Formula & Space group & Theory & net magnetic moment excluding Tm 4f moments [μB per formula unit] \\
\hline
Cu$_2$TmGdO$_4$ & #164 & r²SCAN & 0.00 \\